Simulation summary

m-hafnium dioxide, pair made of carbon at the oxygen position and niobium at the hafnium position, charge 0, spin 1/2, on the O site with 4 Hf at a mean 2.20 Å, about C1 symmetry, nucleus: Nb with 6 O at 1.95 to 2.30 Å and 1 C at 2.00 Å, part of the defect, 2.0 Å from the atom with the most spin by DD-PBE0 on HSE06 geometries (remark: transition-metal guests' couplings missed their lab check; this charge is never the stable one) → ⁹³Nb isotropic hyperfine coupling constant -35.3 MHz, dipolar ⁹³Nb hyperfine coupling T (A∥ = A_iso + 2T) 5.81 MHz